Calculated properties

With PBE0-D3(BJ)//ωB97X-D3(BJ), we obtain for the gas-phase dissociative ionization e⁻ + GaMe2Ph → GaMe2⁺ + Ph + 2 e⁻ (remark: not checked against measurements) a thermochemical threshold at 0 K of 9.52 eV.

With r2SCAN-D4//ωB97X-D3(BJ), we obtain for the gas-phase dissociative ionization e⁻ + Si(OH)(OtBu) → Si(OH) + OtBu⁺ (rearranged) + 2 e⁻ (remark: not checked against measurements) a thermochemical threshold at 0 K of 10.55 eV.

Calculations on the reaction SnCl<sub>3</sub>I(g) + e⁻ → SnCl<sub>2</sub>I⁺(g) + Cl(g) + 2e⁻ with ωB97M-V//ωB97X-D3(BJ) (remark: not checked against measurements) yield a thermochemical threshold at 0 K of 11.80 eV.

With r2SCAN-D4//ωB97X-D3(BJ), we obtain for dissociative electron capture by gaseous RuH<sub>2</sub>(PF<sub>3</sub>)<sub>3</sub> to give RuH(PF<sub>3</sub>)<sub>3</sub> + H⁻ (remark: not checked against measurements) a thermochemical threshold at 0 K of 2.34 eV.

With ωB97M-V//ωB97X-D3(BJ), we obtain for the gas-phase dissociative ionization e⁻ + ZnMeEt → ZnMe⁺ + C2H5 + 2 e⁻ (remark: not checked against measurements) a thermochemical threshold at 0 K of 10.14 eV.

With PBE0-D3(BJ)//ωB97X-D3(BJ), we obtain for the gas-phase dissociative ionization e⁻ + Si(iPr)3 → Si(iPr)2⁺ + iPr + 2 e⁻ (remark: not checked against measurements) a thermochemical threshold at 0 K of 9.49 eV.

Calculations on the gas-phase dissociative ionization e⁻ + Ta(NEt)F3 → Ta(NEt)F2 + F⁺ + 2 e⁻ with B2GP-PLYP-D3(BJ)//ωB97X-D3(BJ) (remark: not checked against measurements) yield a thermochemical threshold at 0 K of 23.87 eV.

With CCSD(T)//ωB97X-D3(BJ), we obtain for the gas-phase dissociative electron attachment e⁻ + AlH(vinyl) → Al(vinyl) + H⁻ (remark: not checked against measurements) a thermochemical threshold at 0 K of 1.21 eV.

With ωB97M-V//ωB97X-D3(BJ), we obtain for dissociative electron attachment to gas-phase C<sub>2</sub>H<sub>5</sub>Br producing CH<sub>2</sub>Br⁻ and CH<sub>3</sub> (parent molecule: bromoethane) (remark: not checked against measurements) a thermochemical threshold at 0 K of 2.94 eV.

With r2SCAN-D4//ωB97X-D3(BJ), we obtain for the gas-phase dissociative ionization e⁻ + ZrCp2Cl → ZrCp2⁺ + Cl + 2 e⁻ (remark: not checked against measurements) a thermochemical threshold at 0 K of 10.53 eV.

Calculations on Os(OH)(g) + e⁻ → Os(g) + OH⁻(g) with r2SCAN-D4//ωB97X-D3(BJ) (remark: not checked against measurements; includes a large, rough spin-orbit shift) yield a thermochemical threshold at 0 K of 2.39 eV.

Calculations on the appearance of H⁺ from gaseous SiH(NH<sub>2</sub>) under electron impact (co-products: Si(NH<sub>2</sub>) + 2 e⁻) with B2GP-PLYP-D3(BJ)//ωB97X-D3(BJ) (remark: not checked against measurements) yield a thermochemical threshold at 0 K of 16.69 eV.

With ωB97M-V//ωB97X-D3(BJ), we obtain for the RuFCl2⁻ + F dissociation channel of electron attachment to an isolated RuF2Cl2 molecule (remark: not checked against measurements; a ground state's spin is unsure) a thermochemical threshold at 0 K of -0.50 eV.

Calculations on the gas-phase ion-pair formation e⁻ + Rh(iPr-amd)(CO) → Rh(iPr-amd)⁻ + CO⁺ + e⁻ (iPr-amd: N,N'-diisopropylacetamidinato) with B2GP-PLYP-D3(BJ)//ωB97X-D3(BJ) (remark: not checked against measurements; a ground state's spin is unsure) yield a thermochemical threshold at 0 K of 16.34 eV.

Calculations on the gas-phase dissociative ionization e⁻ + PtS2 → PtS⁺ + S + 2 e⁻ with CCSD(T)//ωB97X-D3(BJ) (remark: not checked against measurements; a large triples correction) yield a thermochemical threshold at 0 K of 12.79 eV.

With r2SCAN-D4//ωB97X-D3(BJ), we obtain for dissociative electron attachment to gas-phase W(CO)<sub>2</sub>(NH<sub>3</sub>) producing W(CO)<sub>2</sub>⁻ and NH<sub>3</sub> (remark: not checked against measurements) a thermochemical threshold at 0 K of -0.20 eV.

With ωB97M-V//ωB97X-D3(BJ), we obtain for the gas-phase ion-pair dissociation e⁻ + GaFBr → GaF⁺ + Br⁻ + e⁻ (remark: not checked against measurements) a thermochemical threshold at 0 K of 8.59 eV.

With ωB97M-V//ωB97X-D3(BJ), we obtain for the dissociative attachment of a free electron to C<sub>6</sub>HF<sub>5</sub> (gas phase, products C<sub>6</sub>F<sub>5</sub>⁻ and H) (parent molecule: pentafluorobenzene) (remark: not checked against measurements) a thermochemical threshold at 0 K of 1.88 eV.

Calculations on the gas-phase dissociative electron attachment e⁻ + WF5(OiPr) → WF5 + OiPr⁻ with B2GP-PLYP-D3(BJ)//ωB97X-D3(BJ) (remark: not checked against measurements) yield a thermochemical threshold at 0 K of 2.48 eV.

Calculations on the gas-phase ion-pair dissociation e⁻ + InFCl → InF⁺ + Cl⁻ + e⁻ with ωB97M-V//ωB97X-D3(BJ) (remark: not checked against measurements) yield a thermochemical threshold at 0 K of 8.16 eV.

With ωB97M-V//ωB97X-D3(BJ), we obtain for the gas-phase dissociative ionization e⁻ + HNsBu2 → CH3CHNHCH(CH3)CH2CH3⁺ + C2H5 + 2 e⁻ (parent molecule: di-sec-butylamine) a thermochemical threshold at 0 K of 8.38 eV.

With r2SCAN-D4//ωB97X-D3(BJ), we obtain for the gas-phase dissociative ionization e⁻ + RuF2(NH2) → RuF(NH2) + F⁺ + 2 e⁻ (remark: not checked against measurements; a ground state's spin is unsure) a thermochemical threshold at 0 K of 21.65 eV.

Calculations on the gas-phase dissociative electron attachment e⁻ + NbO(OMe)2 → NbO(OMe) + OCH3⁻ with ωB97M-V//ωB97X-D3(BJ) (remark: not checked against measurements) yield a thermochemical threshold at 0 K of 3.38 eV.

With r2SCAN-D4//ωB97X-D3(BJ), we obtain for the gas-phase ion-pair formation e⁻ + Si(NMe2)2(OiPr) → Si(NMe2)(OiPr)⁺ + NMe2⁻ + e⁻ (remark: not checked against measurements) a thermochemical threshold at 0 K of 9.10 eV.

Calculations on the gas-phase dissociative ionization e⁻ + CoI(CO) → Co(CO)⁺ + I + 2 e⁻ with CCSD(T)//ωB97X-D3(BJ) (remark: not checked against measurements) yield a thermochemical threshold at 0 K of 10.35 eV.

With ωB97M-V//ωB97X-D3(BJ), we obtain for the gas-phase dissociative ionization e⁻ + Ni(OH)(acac) → Ni(OH)⁺ + acac + 2 e⁻ (acac: acetylacetonato) (remark: not checked against measurements) a thermochemical threshold at 0 K of 12.49 eV.

Calculations on the gas-phase dissociative electron attachment e⁻ + Ti(NCO)(OMe)3 → Ti(NCO)(OMe)2 + OCH3⁻ with B2GP-PLYP-D3(BJ)//ωB97X-D3(BJ) (remark: not checked against measurements) yield a thermochemical threshold at 0 K of 2.69 eV.

With r2SCAN-D4//ωB97X-D3(BJ), we obtain for the gas-phase ion-pair formation e⁻ + Rh(C5Me5)(CO) → Rh(CO)⁻ + C5Me5⁺ + e⁻ (remark: not checked against measurements; a ground state's spin is unsure) a thermochemical threshold at 0 K of 8.19 eV.

Calculations on the gas-phase dissociative ionization e⁻ + GeMe2(SiH3) → GeMe(SiH3)⁺ + CH3 + 2 e⁻ with B2GP-PLYP-D3(BJ)//ωB97X-D3(BJ) (remark: not checked against measurements) yield a thermochemical threshold at 0 K of 9.87 eV.

With CCSD(T)//ωB97X-D3(BJ), we obtain for the gas-phase dissociative ionization e⁻ + SnMe2(OMe) → SnMe(OMe)⁺ + CH3 + 2 e⁻ (remark: not checked against measurements) a thermochemical threshold at 0 K of 9.35 eV.

With PBE0-D3(BJ)//ωB97X-D3(BJ), we obtain for the gas-phase dissociative electron attachment e⁻ + HfMe(NMe2) → Hf(NMe2) + CH3⁻ (remark: not checked against measurements; the spin-orbit correction may lower a closed shell slightly too much) a thermochemical threshold at 0 K of 3.04 eV.

Calculations on the reaction Ta(SiCl<sub>3</sub>)Cl<sub>4</sub>(g) + e⁻ → TaCl<sub>4</sub>⁺(g) + SiCl<sub>3</sub>(g) + 2e⁻ with PBE0-D3(BJ)//ωB97X-D3(BJ) (remark: not checked against measurements) yield a thermochemical threshold at 0 K of 9.07 eV.